Calculations on Sc2SeTe2 (R-3m) with rVV10 yield an isotropic shear modulus μ (Hill approximation) of 20.86 GPa, a Young's modulus (Voigt–Reuss–Hill average) of 51.87 GPa, a single-crystal elastic constant C11 of 80.19 GPa, a single-crystal elastic constant C12 of 20.94 GPa and a single-crystal elastic constant C13 of 15.05 GPa.

With MACE-MPA-0 (machine-learned potential), we obtain for MnCo2Ga3 (P4/mmm) an isotropic shear modulus μ (Hill approximation) of 59.79 GPa, a Young's modulus (Voigt–Reuss–Hill average) of 155.3 GPa, a single-crystal elastic constant C11 of 202.7 GPa, a single-crystal elastic constant C12 of 93.15 GPa, a single-crystal elastic constant C13 of 110.4 GPa and a single-crystal elastic constant C33 of 138.7 GPa.

Calculations on Ag3Cd2SbO6 (C2/m) (on the lattice of Ag3Cd2BiO6) with PBEsol yield an isotropic shear modulus μ (Hill approximation) of 28.62 GPa, a Young's modulus (Voigt–Reuss–Hill average) of 77.49 GPa, a ν (Hill average) of 0.354, a longitudinal wave velocity of the polycrystalline aggregate of 4.305 km/s, a polycrystalline transverse sound velocity of 2.047 km/s and a θ_D from the mean sound velocity of 274.8 K.

Calculations on I-Cu2WS4 (I-42m) with r2SCAN+rVV10 yield an isotropic shear modulus μ (Hill approximation) of 21.57 GPa, a Young's modulus (Voigt–Reuss–Hill average) of 52.88 GPa, a single-crystal elastic constant C11 of 122.0 GPa, a single-crystal elastic constant C12 of 14.39 GPa and a single-crystal elastic constant C13 of 12.70 GPa.

Calculations on CoIrF6 (P3) with PET-OMat-S (machine-learned potential) yield an isotropic shear modulus μ (Hill approximation) of 25.16 GPa, a Young's modulus (Voigt–Reuss–Hill average) of 60.54 GPa, a highest Gamma-point phonon wavenumber of the calculated cell of 612.2 cm^-1, an energy per atom referenced to the R-3 atomic arrangement of 40.07 meV/atom, a ν (Hill average) of 0.203 and a longitudinal wave velocity of the polycrystalline aggregate of 3.413 km/s.

With Stillinger-Weber (force field), we obtain for Zn5HgTe6 (P1) (remark: doubtful: it relaxed to a cell whose proportions differ from the given one's by over 8%) an isotropic shear modulus μ (Hill approximation) of 18.89 GPa, a Young's modulus (Voigt–Reuss–Hill average) of 52.70 GPa, a ν (Hill average) of 0.395, a longitudinal wave velocity of the polycrystalline aggregate of 4.079 km/s, a polycrystalline transverse sound velocity of 1.701 km/s and a θ_D from the mean sound velocity of 190.0 K.

With PET-OMat-S (machine-learned potential), we obtain for Hf5W4 (P-3m1) an isotropic shear modulus μ (Hill approximation) of 42.29 GPa, a Young's modulus (Voigt–Reuss–Hill average) of 115.7 GPa, a single-crystal elastic constant C11 of 215.2 GPa, a single-crystal elastic constant C12 of 120.0 GPa, a single-crystal elastic constant C13 of 106.5 GPa and a single-crystal elastic constant C33 of 213.7 GPa.

With MACE-MPA-0 (machine-learned potential), we obtain for Rh4CoSi2 (R-3m) an isotropic shear modulus μ (Hill approximation) of 79.14 GPa, a Young's modulus (Voigt–Reuss–Hill average) of 212.3 GPa, a single-crystal elastic constant C11 of 332.4 GPa, a single-crystal elastic constant C12 of 200.0 GPa, a single-crystal elastic constant C13 of 164.1 GPa and a single-crystal elastic constant C33 of 300.7 GPa.

Calculations on Sc2Bi4O9 (C2/m) with MACE-MPA-0 (machine-learned potential) yield an isotropic shear modulus μ (Hill approximation) of 13.99 GPa, a Young's modulus (Voigt–Reuss–Hill average) of 39.09 GPa, a ν (Hill average) of 0.398, a longitudinal wave velocity of the polycrystalline aggregate of 3.410 km/s, a polycrystalline transverse sound velocity of 1.406 km/s and a θ_D from the mean sound velocity of 185.2 K.

Calculations on BaSm2Se3 (P-3m1) with PET-OMat-S (machine-learned potential) yield an isotropic shear modulus μ (Hill approximation) of 27.52 GPa, a Young's modulus (Voigt–Reuss–Hill average) of 71.21 GPa, a single-crystal elastic constant C11 of 91.95 GPa, a single-crystal elastic constant C12 of 33.89 GPa, a single-crystal elastic constant C13 of 45.79 GPa and a single-crystal elastic constant C33 of 83.40 GPa.

Calculations on Cu2ZnSnS2Se2 (Fmm2) with PBEsol yield an isotropic shear modulus μ (Hill approximation) of 27.78 GPa, a Young's modulus (Voigt–Reuss–Hill average) of 73.91 GPa, a ν (Hill average) of 0.330, a longitudinal wave velocity of the polycrystalline aggregate of 4.555 km/s, a polycrystalline transverse sound velocity of 2.294 km/s and a θ_D from the mean sound velocity of 277.7 K.

With PET-OMat-S (machine-learned potential), we obtain for WAu4 (I4/m) an isotropic shear modulus μ (Hill approximation) of 17.53 GPa, a Young's modulus (Voigt–Reuss–Hill average) of 50.76 GPa, a single-crystal elastic constant C11 of 187.8 GPa, a single-crystal elastic constant C12 of 143.9 GPa, a single-crystal elastic constant C13 of 158.7 GPa and a single-crystal elastic constant C33 of 163.4 GPa.

With LDA, we obtain for trigonal selenium (P3_121) (remark: doubtful: it relaxed to a cell whose proportions differ from the given one's by over 8%) an isotropic shear modulus μ (Hill approximation) of 26.30 GPa, a Young's modulus (Voigt–Reuss–Hill average) of 64.86 GPa and a ν (Hill average) of 0.233. As measured, it has a shear modulus of 9 GPa, a Young's modulus of 23.4 GPa (hexagonal, isotropic average of single-crystal elastic constants, ultrasonics) and a Poisson's ratio of 0.27 (trigonal, isotropic value calculated from elastic data).

With PET-OMat-S (machine-learned potential), we obtain for Hf3Zr3NiSb2 (P-62m) an isotropic shear modulus μ (Hill approximation) of 57.57 GPa, a Young's modulus (Voigt–Reuss–Hill average) of 148.5 GPa, a single-crystal elastic constant C11 of 196.3 GPa, a single-crystal elastic constant C12 of 74.47 GPa, a single-crystal elastic constant C13 of 92.47 GPa and a single-crystal elastic constant C33 of 150.2 GPa.

Calculations on NbCoSi (P-62m) with SevenNet-0 (machine-learned potential) (remark: doubtful: it relaxed to a cell whose proportions differ from the given one's by over 8%) yield an isotropic shear modulus μ (Hill approximation) of 33.23 GPa, a Young's modulus (Voigt–Reuss–Hill average) of 94.23 GPa, a single-crystal elastic constant C11 of 251.7 GPa, a single-crystal elastic constant C12 of 177.4 GPa, a single-crystal elastic constant C13 of 181.6 GPa and a single-crystal elastic constant C33 of 185.8 GPa.

With MACE-MPA-0 (machine-learned potential), we obtain for Ru3Co3Ni (I4mm) an isotropic shear modulus μ (Hill approximation) of 123.5 GPa, a Young's modulus (Voigt–Reuss–Hill average) of 314.6 GPa, a ν (Hill average) of 0.273, a longitudinal wave velocity of the polycrystalline aggregate of 6.178 km/s, a polycrystalline transverse sound velocity of 3.452 km/s and a θ_D from the mean sound velocity of 495.3 K.

Calculations on ZnAg3 (Pm-3m) with MACE-MPA-0 (machine-learned potential) yield an isotropic shear modulus μ (Hill approximation) of 25.64 GPa, a Young's modulus (Voigt–Reuss–Hill average) of 69.43 GPa, a single-crystal elastic constant C11 of 95.58 GPa, a single-crystal elastic constant C12 of 71.09 GPa, a single-crystal elastic constant C44 of 41.85 GPa and a ν (Hill average) of 0.354.

Calculations on Nb3Mo5 (Imm2) with PET-OMAD-S (machine-learned potential) yield an isotropic shear modulus μ (Hill approximation) of 73.32 GPa, a Young's modulus (Voigt–Reuss–Hill average) of 197.7 GPa, a ν (Hill average) of 0.348, a longitudinal wave velocity of the polycrystalline aggregate of 5.662 km/s, a polycrystalline transverse sound velocity of 2.735 km/s and a θ_D from the mean sound velocity of 362.8 K.

With PET-OMat-S (machine-learned potential), we obtain for Pt2CuAl4 (I4/mmm) an isotropic shear modulus μ (Hill approximation) of 37.76 GPa, a Young's modulus (Voigt–Reuss–Hill average) of 102.1 GPa, a single-crystal elastic constant C11 of 186.6 GPa, a single-crystal elastic constant C12 of 75.49 GPa, a single-crystal elastic constant C13 of 84.63 GPa and a single-crystal elastic constant C33 of 172.4 GPa.

Calculations on Cu4AgSn (C2/m) with PET-MAD-S 1.6 (machine-learned potential) (remark: doubtful: it relaxed to a cell whose proportions differ from the given one's by over 8%) yield an isotropic shear modulus μ (Hill approximation) of 35.84 GPa, a Young's modulus (Voigt–Reuss–Hill average) of 97.22 GPa, a ν (Hill average) of 0.356, a longitudinal wave velocity of the polycrystalline aggregate of 4.135 km/s, a polycrystalline transverse sound velocity of 1.954 km/s and a θ_D from the mean sound velocity of 270.5 K.

With PBEsol, we obtain for double perovskite barium zinc tungstate an isotropic shear modulus μ (Hill approximation) of 62.58 GPa, a Young's modulus (Voigt–Reuss–Hill average) of 163.9 GPa, a single-crystal elastic constant C11 of 197.6 GPa, a single-crystal elastic constant C12 of 116.1 GPa and a single-crystal elastic constant C44 of 83.45 GPa.

Calculations on AuCuNiSn (Ama2) with PET-OMat-S (machine-learned potential) yield an isotropic shear modulus μ (Hill approximation) of 21.66 GPa, a Young's modulus (Voigt–Reuss–Hill average) of 61.33 GPa, a ν (Hill average) of 0.416, a longitudinal wave velocity of the polycrystalline aggregate of 3.574 km/s, a polycrystalline transverse sound velocity of 1.356 km/s and a θ_D from the mean sound velocity of 183.9 K.

With PBEsol, we obtain for RbAlBiH (R3m) an isotropic shear modulus μ (Hill approximation) of 14.68 GPa, a Young's modulus (Voigt–Reuss–Hill average) of 36.62 GPa, a single-crystal elastic constant C11 of 54.37 GPa, a single-crystal elastic constant C12 of 21.21 GPa and a single-crystal elastic constant C13 of 8.77 GPa.

Calculations on HfCo4Zn2Ge (P4/mmm) (on the lattice of HfRu4Zn2Ge) with MACE-MPA-0 (machine-learned potential) yield an isotropic shear modulus μ (Hill approximation) of 33.88 GPa, a Young's modulus (Voigt–Reuss–Hill average) of 88.36 GPa, a single-crystal elastic constant C11 of 137.9 GPa, a single-crystal elastic constant C12 of 22.94 GPa, a single-crystal elastic constant C13 of 67.02 GPa and a single-crystal elastic constant C33 of 87.57 GPa.

Calculations on Ag2ZnSnOTe3 (Cm) with MACE-MPA-0 (machine-learned potential) yield an isotropic shear modulus μ (Hill approximation) of 11.31 GPa, a Young's modulus (Voigt–Reuss–Hill average) of 31.03 GPa, a ν (Hill average) of 0.372, a longitudinal wave velocity of the polycrystalline aggregate of 3.018 km/s, a polycrystalline transverse sound velocity of 1.363 km/s and a θ_D from the mean sound velocity of 152.1 K.

With MACE-MPA-0 (machine-learned potential), we obtain for Fe3Co4Ga (P4/mmm) an isotropic shear modulus μ (Hill approximation) of 105.5 GPa, a Young's modulus (Voigt–Reuss–Hill average) of 270.3 GPa, a single-crystal elastic constant C11 of 377.9 GPa, a single-crystal elastic constant C12 of 77.21 GPa, a single-crystal elastic constant C13 of 163.1 GPa and a single-crystal elastic constant C33 of 285.4 GPa.

Calculations on ReIr3 (P6_3/mmc) with SevenNet-0 (machine-learned potential) yield an isotropic shear modulus μ (Hill approximation) of 52.17 GPa, a Young's modulus (Voigt–Reuss–Hill average) of 148.5 GPa, a single-crystal elastic constant C11 of 367.9 GPa, a single-crystal elastic constant C12 of 279.7 GPa, a single-crystal elastic constant C13 of 293.2 GPa and a single-crystal elastic constant C33 of 440.4 GPa.

Calculations on UAgSn (P6_3/mmc) with SevenNet-l3i5 (machine-learned potential) yield an isotropic shear modulus μ (Hill approximation) of 40.06 GPa, a Young's modulus (Voigt–Reuss–Hill average) of 100.9 GPa, a single-crystal elastic constant C11 of 130.4 GPa, a single-crystal elastic constant C12 of 58.02 GPa, a single-crystal elastic constant C13 of 36.75 GPa and a single-crystal elastic constant C33 of 112.5 GPa.

Calculations on gallium arsenate (GaAsO4) (C222_1) with r²SCAN yield an isotropic shear modulus μ (Hill approximation) of 21.43 GPa, a Young's modulus (Voigt–Reuss–Hill average) of 46.67 GPa, a ν (Hill average) of 0.089, a longitudinal wave velocity of the polycrystalline aggregate of 3.493 km/s and a polycrystalline transverse sound velocity of 2.347 km/s.

With r²SCAN, we obtain for Mn4C (Pm-3m) (remark: doubtful) an isotropic shear modulus μ (Hill approximation) of 44.82 GPa, a Young's modulus (Voigt–Reuss–Hill average) of 119.2 GPa, a single-crystal elastic constant C11 of 145.6 GPa, a single-crystal elastic constant C12 of 101.6 GPa, a ν (Hill average) of 0.329 and a longitudinal wave velocity of the polycrystalline aggregate of 5.283 km/s.

Calculations on BaRu2SbP (I4mm) with PET-OMAD-S (machine-learned potential) yield an isotropic shear modulus μ (Hill approximation) of 40.18 GPa, a Young's modulus (Voigt–Reuss–Hill average) of 102.3 GPa, a single-crystal elastic constant C11 of 159.9 GPa, a single-crystal elastic constant C12 of 58.91 GPa, a single-crystal elastic constant C13 of 57.45 GPa and a single-crystal elastic constant C33 of 71.01 GPa.

With PET-MAD-S 1.6 (machine-learned potential), we obtain for Ag2GeS2Te (Imm2) an isotropic shear modulus μ (Hill approximation) of 10.72 GPa, a Young's modulus (Voigt–Reuss–Hill average) of 29.99 GPa, a ν (Hill average) of 0.399, a longitudinal wave velocity of the polycrystalline aggregate of 3.482 km/s, a polycrystalline transverse sound velocity of 1.430 km/s and a θ_D from the mean sound velocity of 164.1 K.